Formula	Symmetry	System	Theory	Remark	Result
CoMn$_{3}$O$_{8}$	P6$_{3}$mc	600 K	r2SCAN+U	-	heat-carrier mean free path (median) 42 nm; median v$_{g}$ of heat-carrying phonons 4.1 km/s; median lifetime of heat-carrying phonons 10 ps
BiScO$_{4}$	P2/c	300 K	DFT (r2SCAN)	-	phonon thermal conductivity along the a axis 12 W/(m K); phonon thermal conductivity along b 10 W/(m K); lattice thermal conductivity along the c axis 12 W/(m K)
C$_{16}$H$_{20}$FeN$_{14}$S$_{2}$	P$\bar{1}$	electrons as charge carriers	r2SCAN + spin-orbit coupling	The electrons are so heavy that they may hop rather than move in bands, which the calculation assumes	thermoelectric power (TEP) at 300 K with doping of 1e+18 per cubic centimetre -726 uV/K; thermoelectric power (TEP) at 300 K with doping of 1e+19 per cubic centimetre -527 uV/K; thermoelectric power (TEP) at 300 K with doping of 1e+20 per cubic centimetre -327 uV/K; thermoelectric power (TEP) at 300 K with doping of 1e+21 per cubic centimetre -115 uV/K
Ag$_{2}$SiS$_{3}$	C2/c	-	DFT (r2SCAN)	-	static dielectric constant κ 13.4
BaCuScSe$_{3}$	Cmcm	-	DFT (r2SCAN)	-	rms displacement of Ba along the a axis at 298 K 0.089 Å; r.m.s. amplitude of vibration of barium parallel to the b axis at 298 K 0.105 Å; root mean square atomic displacement (Ba, ∥ c, 298 K) 0.125 Å; rms displacement of Cu along the a axis at 298 K 0.125 Å; r.m.s. amplitude of vibration of copper parallel to the b axis at 298 K 0.116 Å; root mean square atomic displacement (Cu, ∥ c, 298 K) 0.114 Å
SrMnO(BO3)	Pnma	-	r2SCAN+U and HSE06	-	vibrational frequency with the highest IR intensity 1223 cm⁻¹; highest infrared intensity among the vibrational modes 1509 km/mol; sum of IR intensities 5903 km/mol; wavenumber of the highest-lying longitudinal polar phonon 1333 cm⁻¹
Y$_{2}$BeO$_{4}$	Pnma	300 K	DFT (r2SCAN)	-	κ$_{L}$ ∥ a (within one 100 nm grain) 2.2 W/(m K); intragranular κ$_{lat}$ along the b axis (grain size 100 nm) 4.2 W/(m K); intragrain lattice thermal conductivity along c for a grain size of 100 nm 2.6 W/(m K)
Cu$_{2}$Al$_{2}$SeS$_{3}$	C2	300 K	DFT (r2SCAN)	-	heat-carrier mean free path (median) 200 nm; median v$_{g}$ of heat-carrying phonons 2.9 km/s; median lifetime of heat-carrying phonons 64 ps
BiInSn$_{2}$S$_{5}$	Cmc2$_{1}$	-	DFT (r2SCAN)	-	powder SHG coefficient 71.0 pm/V; maximum SHG coefficient d for parallel pump and harmonic polarizations 119 pm/V; Miller coefficient 0.074 pm/V
Sr$_{2}$PtO$_{3}$	Immm	-	r2SCAN + spin-orbit coupling	The undoped crystal's own electrons and holes change the coefficient by 10 μV/K or more up to 10¹⁹ per cm³ at 600 K and up to 10²⁰ at 900 K, and the second set's often at heavier doping and lower temperature too. Those values, of which some even have their sign reversed, hang on the gap, and on giving electrons and holes the same relaxation time. r2SCAN usually makes a gap too narrow. HSE06 gives these bands a gap of 1.98 eV	n$_{i}$ at 600 K 1.2e+18 cm^-3; n$_{i}$ at 900 K 1.4e+19 cm^-3
Ni$_{2}$FeSbO$_{6}$	R3	600 K	r2SCAN+U	-	lattice heat conductivity 6.3 W/(m K); isotopically pure lattice thermal conductivity 6.3 W/(m K); κ$_{ph}$ with boundary scattering for 100 nm grains 4.4 W/(m K); thermal diffusivity of the lattice 1.7 mm²/s; volumetric specific heat at constant volume 3.66 MJ/(m³ K); specific-heat-weighted anharmonic phonon linewidth in percent of frequency 3.0
AgCuFe$_{2}$O$_{4}$	P$\bar{6}$m2	-	r2SCAN+U	-	root mean square atomic displacement (Ag, ∥ c, 298 K) 0.068 Å; rms vibrational amplitude of silver in a direction perpendicular to c at 298 K 0.105 Å; root mean square atomic displacement (Cu, ∥ c, 298 K) 0.064 Å; rms vibrational amplitude of copper in a direction perpendicular to c at 298 K 0.129 Å; root mean square atomic displacement (Fe, ∥ c, 298 K) 0.083 Å; rms vibrational amplitude of iron in a direction perpendicular to c at 298 K 0.067 Å
Al4B6O15	R3	-	DFT (r2SCAN)	-	static dielectric constant κ 5.5
MnCrF4	P21/c	-	r2SCAN+U	without LO-TO splitting	highest Γ-point phonon frequency 513 cm⁻¹
Ge(SeO$_{3}$)$_{2}$	P2$_{1}$/c	600 K	DFT (r2SCAN)	-	phonon thermal conductivity along the a axis 6.5 W/(m K); phonon thermal conductivity along b 3.3 W/(m K); lattice thermal conductivity along the c axis 5.0 W/(m K)
Mg$_{2}$ZrO$_{4}$	C2/m	p-type carriers	r2SCAN + spin-orbit coupling	-	peak relaxation-time-normalized power factor at 300 K 13 ×10¹⁰ W/(m K² s); peak relaxation-time-normalized power factor at 600 K 41 ×10¹⁰ W/(m K² s); peak relaxation-time-normalized power factor at 900 K 58 ×10¹⁰ W/(m K² s)